Simulation summary

[r2SCAN] InSO5H (space group C2/c, no. 15): mean electron effective mass = 0.47 m_e
[r2SCAN] Rb2In2Te6O16 (space group P-1, no. 2): mean electron effective mass = 3.00 m_e
[r2SCAN+rVV10] C24H34N2O12 (space group P-1): mean electron effective mass = 20.00 m_e
[r2SCAN+rVV10] C8H10N2 (space group P21/c, no. 14): mean electron effective mass = 1.90 m_e